Pt3TaTeSe7 (Pm)
functional: DFT-LDA
remark: doubtful: it includes the strain energy of another functional's geometry
formation energy: -0.40 eV/atom

ordered TiP0.5Sb0.5 (P6_3/mmc)
functional: MS2
formation energy: -0.94 eV/atom

In5AlP5As (P3m1)
functional: DFT (PBEsol)
formation energy: -0.24 eV/atom

C12F8N4S2 (C2/m)
functional: r²SCAN+rVV10
formation energy: -0.33 eV/atom